Compound  Space group  Case  Method  Result
Sb8Se3  R-3m  (0001) surface  r2SCAN+D4  surface energy 0.18 J/m2
rucklidgeite (PbBi2Te4)  -  temperature: 600, bands: hse06, carriers: holes, doping: 19  strained cells' stresses (r2SCAN+rVV10)  longitudinal modulus, as AMSET was given it 62 GPa
Sm2Pd4Ga3  Cmce, #64  -  phonons alone in PBEsol, at 300 K  mean free path of electrons at 300 K 2.44 nm
anti-Th3P4-type La4Bi3  -  -  hybrid HSE06, quasi-harmonic to first order  mean linear thermal expansion at 300 K by HSE06 10.6 10⁻⁶/K; mean linear thermal expansion from 300 to 1000 K by HSE06 10.2 10⁻⁶/K; mean Grüneisen parameter at 300 K by HSE06 1.35; thermal pressure coefficient at 300 K by HSE06 1.63 MPa/K